{"formula": "CoCuAl2", "sg": "P4/mmm", "xc": "DFT (PBEsol)", "direction-averaged ρλ [10⁻¹⁶ Ω m²]": 8.910, "basal-plane resistivity scaling figure of merit (ρ0λ) [10⁻¹⁶ Ω m²]": 7.721, "ρλ along the c-axis [10⁻¹⁶ Ω m²]": 12.88, "Poisson's ratio (Voigt–Reuss–Hill average)": 0.309, "aggregate compressional wave velocity VP [km/s]": 6.502, "speed of sound (shear waves, polycrystal) [km/s]": 3.417}
{"formula": "Mg2TaO3", "sg": "C2/m", "xc": "r2SCAN meta-GGA", "volumetric mass density [g cm⁻³]": 7.728, "average nearest-neighbor distance ⟨dNN⟩ [Å]": 2.069, "unit cell dimension a [Å]": 5.213, "b [Å]": 9.550, "unit-cell edge length c [Å]": 2.869, "β (conventional cell) [degrees]": 123.4}
{"formula": "Ti4S3Se3Te2", "sg": "P3m1", "xc": "HISS", "calculated energy gap [eV]": 0.00}
{"formula": "Ga2Ir2Sc", "sg": "I4/mmm", "case": "on the lattice of LaIr2Ga2", "xc": "AM05+U", "DOS near EF (about ±0.2 eV) [states/eV per atom]": 0.545}
{"formula": "IrNaTe2", "sg": "P-3m1", "xc": "DFT (PBEsol)", "min. optical phonon freq. at Γ (imag. as negative) [cm-1]": 110.5}
{"formula": "VMoC2", "sg": "P63/mmc", "xc": "PET-OMat-S (machine-learned potential)", "E_f [eV/atom]": -0.25}
{"formula": "TaAg3SSe3", "sg": "R3m", "xc": "PET-OMat-S (machine-learned potential)", "remark": "without LO-TO splitting", "top zone-centre optical mode [cm-1]": 370}
{"formula": "Pb3SnS3Se", "sg": "Cm", "xc": "AM05", "remark": "doubtful: the gap is so narrow that the bands may be crossed or inverted", "calculated energy gap [eV]": 0.05}